Calculated properties

Pt5NiGe3Si (Amm2), -3% uniaxial strain along [100] / GGA-PBEsol / atomic volume: 15.2 A^3/atom
CrMnO4 (Cmmm) / GGA-PBE / net magnetization: 0.16 μB/atom [measured: Mn0.5Cr0.5O2 (alloy, orthorhombically distorted rutile, CaCl2 type, Pnnm): saturation moment per atom 0.107 μB]
orthorhombic NbTi3Si2Ge2 (Pmmm), uniaxial strain ε = +0.75% along [010] / PET-OMat-S (machine-learned potential) / E(ε) − E(0): 0.276 meV atom⁻¹ / uniaxial stress (+ tensile, − compressive): 0.804 GPa
monoclinic Hf2ZrGeO8 (P2/m), -0.5% (001) biaxial strain / GGA-PBEsol / hole effective mass (harmonic mean over directions): 1.890 mₑ / E(ε) − E(0): 0.619 meV atom⁻¹ / half-trace of the in-plane stress tensor (compression negative): -1.497 GPa